Computed values

Ca2InBiSb in P21/m was studied in r²SCAN+rVV10, where its band center ε_6p − E_F of occupied Bi states equals -2.26 eV, its occupation n_5s per Sb atom equals 1.7, its band center ε_5s − E_F of occupied Sb states equals -9.48 eV, its occupation n_5p per Sb atom equals 4.6 and its band center ε_5p − E_F of occupied Sb states equals -2.37 eV.

Within r²SCAN+rVV10, EuCdBi2 in I4/mmm is found to have a band center ε_6s − E_F of occupied Bi states of -11.01 eV, an occupation n_6p per Bi atom of 3.6 and a band center ε_6p − E_F of occupied Bi states of -2.54 eV.

Y2CrNiSi2C in Cm was studied in r²SCAN, where its band center ε_3p − E_F of occupied Si states equals -3.21 eV, its occupation n_2p per C atom equals 3.2 and its band center ε_2p − E_F of occupied C states equals -3.68 eV.

LaYTe2 in R3m was studied in r²SCAN+rVV10, where its band center ε_5s − E_F of occupied Te states equals -12.46 eV, its occupation n_5p per Te atom equals 4.4 and its band center ε_5p − E_F of occupied Te states equals -4.18 eV.

RhSnS3 in P21/m was studied in r²SCAN+rVV10, where its band center ε_3p − E_F of occupied S states equals -3.90 eV.

Within r²SCAN+rVV10, Th4Sb2AsP in P2/m is found to have a band center ε_3p − E_F of occupied P states of -3.45 eV.

Within r²SCAN, Y8As3S4 in C2/m is found to have a band center ε_3p − E_F of occupied S states of -5.26 eV.

Within r²SCAN, NiMnNp2S5 in Cmc21 is found to have a band center ε_5f − E_F of occupied Np states of -0.80 eV, an occupation n_3p per S atom of 4.6 and a band center ε_3p − E_F of occupied S states of -3.67 eV.

Within r²SCAN+rVV10, YTe2Se in Cmcm is found to have a band center ε_4p − E_F of occupied Se states of -2.90 eV.

Cu2InCl6 in C2/c was studied in r²SCAN+U+rVV10, where its band center ε_3p − E_F of occupied Cl states equals -2.88 eV.

Ca5Ge2As6 in Pbam was studied in r²SCAN, where its band center ε_4p − E_F of occupied As states equals -2.28 eV.

Cs2InSbI6 in R-3 was studied in r²SCAN+rVV10, where its band center ε_5s − E_F of occupied Sb states equals -9.86 eV, its occupation n_5p per Sb atom equals 2.6, its occupation n_5p per I atom equals 5.4 and its band center ε_5p − E_F of occupied I states equals -3.44 eV.